crystal  case  functional  distance from the Ni solute to the nearest Mo atom [Å]  Q_Bader(Ni solute) [e]  atomic volume of the Ni solute (Voronoi) [Å³]
Ni segregated at the Σ5 (210)[001] symmetric tilt grain boundary in bcc Mo  preferred segregation site, areal solute density 1/0.89 nm⁻²  r2SCAN meta-GGA  2.46  -0.72  13.7